When the orthorhombic antimony selenide (100)/tetragonal InGaAs2(100) [zincblende (110)] interface is calculated with r²SCAN+rVV10 with HSE06 band edges, the valence band offset of Sb2Se3 with respect to InGaAs2 is -0.991 eV and the conduction band offset of Sb2Se3 with respect to InGaAs2 is -0.210 eV.

We ran r²SCAN+rVV10 on a film of monoclinic molybdenum dioxide (010) on hexagonal ruthenium(0001) and found that its work of separation is 2.53 J/m2, its shortest interatomic distance across the interface is 1.99 angstrom and its contact potential difference Φ(MoO2) − Φ(Ru) is 1.07 eV.

We ran r²SCAN+rVV10 on R-3m CdCN2(01-12) on Fm-3m Ar(100) and found that its work of separation is 0.127 J/m2, its shortest interatomic distance across the interface is 3.36 angstrom and its interfacial dipole is 0.238 eV.

We ran r²SCAN+rVV10 on the interface between vanadium(110) and X2 oxyorthosilicate-type yttrium orthosilicate (001) (remark: this method failed a lab check: a work of adhesion's change between two substrates) and found that its work of separation is 1.64 J/m2, its adhesion energy W_ad (capped at twice the metal's surface energy) is 1.64 J/m2 and its Young–Dupré contact angle is 116 deg.

We ran r²SCAN+rVV10 on a film of cubic tin telluride (100) on trigonal silica(10-11), fit 2 and found that its shortest interatomic distance across the interface is 2.04 angstrom.

We ran r²SCAN+rVV10 on a film of A15 trichromium silicide (110) on body-centered cubic tungsten(110) and found that its work of separation is 6.54 J/m2, its shortest interatomic distance across the interface is 2.41 angstrom and its contact potential difference Φ(Cr3Si) − Φ(W) is -0.764 eV.

We ran r²SCAN+rVV10 on a film of tetragonal lanthanum oxyfluoride (001) on cubic ScPdSb(100) and found that its work of separation is 1.28 J/m2, its shortest interatomic distance across the interface is 2.07 angstrom and its interfacial dipole is -0.877 eV.

We ran r²SCAN+rVV10 on a film of tetragonal Na2HgO2(001) on triclinic HZO(001) [baddeleyite (001)] and found that its work of separation is 0.877 J/m2, its shortest interatomic distance across the interface is 1.97 angstrom and its interfacial dipole is -2.75 eV.

We ran r2SCAN on RbScO2 (space group P63/mmc) and found that its bulk elastic modulus is 106 GPa.

When the 2D heterostructure PtTeS/platinum diselenide is calculated with HSE06 with r²SCAN's spin-orbit shift, the computed band gap E_g of PtSe2 is 1.74 eV and the computed band gap E_g of PtTeS is 1.23 eV.

We ran r²SCAN+rVV10 on a film of bct indium(101) on 3C-Ag(111) and found that its work of separation is 1.55 J/m2, its shortest interatomic distance across the interface is 2.74 angstrom and its contact potential difference Φ(In) − Φ(Ag) is -0.487 eV.

We ran r²SCAN+rVV10 on a film of face-centered cubic actinium(110) on tetragonal Ga2AsP(100) [zincblende (110)], fit 4 and found that its shortest interatomic distance across the interface is 2.85 angstrom and its interfacial dipole is -1.76 eV.

When tetragonal titanium aluminide (101)/scheelite-type CaZnF4(112) is calculated with r²SCAN+rVV10 with HSE06 band edges (remark: this method failed a lab check: a barrier's change between two metals on one substrate), the n-SBH is 1.51 eV and the p-SBH is 6.31 eV.

We ran r²SCAN+rVV10 with HSE06 band edges on Fm-3m PrH2(110) on R-3c GaBO3(10-14) (remark: this method failed a lab check: a barrier's change between two metals on one substrate; 4f levels left out) and found that its n-SBH is 1.45 eV and its p-SBH is 4.86 eV.

We ran r²SCAN+rVV10 with HSE06 band edges on the hexagonal indium nitride (10-10)/cubic calcium oxide (100) interface and found that its valence band offset of InN with respect to CaO is 1.21 eV and its conduction band offset of InN with respect to CaO is -3.42 eV.

We ran r2SCAN on a Nd2ScSi2(301) slab (space group P4/mbm, no. 127) and found that its surface energy per unit area is 1.32 J/m2.